First-principles data

Formula  Symmetry  Functional  Net moment [μB/atom]
CsRb2Ag3As2  No. 166  r2SCAN+rVV10  0.00